niobium carbide (Fm-3m, #225), one Cl atom captured by the C monovacancy, Cl adjacent to 6 Nb and 12 C by DFT (r2SCAN) => Bader charge on Cl -0.86 e, chlorine atomic volume V from Bader partitioning 15.4 Å3
amorphous InGaO_x (In/Ga = 1/2), O atom (bonded to 1 In and 2 Ga; 3.97 Å from the defect) at interstitial H (charge -1; as H on metal; nearest metals Ga at 1.6 Å, In at 2.5 Å, Ga at 2.7 Å, Ga at 2.8 Å and In at 3.5 Å) by LAK on r2SCAN geometries (remark: such values missed their lab check; a learned potential made the glass; usually not the lowest form at this charge; includes a lasting rearrangement of the glass) => ¹⁷O quadrupole coupling C_Q (eQV_zz/h) 2.78 MHz
ferroelectric lithium niobate, substitutional hafnium on the niobium site ($\mathrm{Hf_{Nb}}$) by r2SCAN with HSE06 band edges (remark: spin-orbit coupling matters here, and is left out; less sure for a partly filled d or f shell; the host's gap is unsure; this method missed its lab check) => transition level (+1/-1) above E$_v$ 1.15 eV, transition level (+1/-1) below E$_c$ 3.88 eV
3C-gallium phosphide, sulfur-vacancy pair ($\mathrm{S_{P}}$–$\mathrm{V_{Ga}}$), charge 0, spin 1, about C3v symmetry, nucleus: Ga with 4 P at 2.36 to 2.38 Å, 2.36 Å from the atom with the most spin, mean of 6 alike by DD-PBE0 on HSE06 geometries => site spin magnetisation (Voronoi-cell integration) 0.019 electrons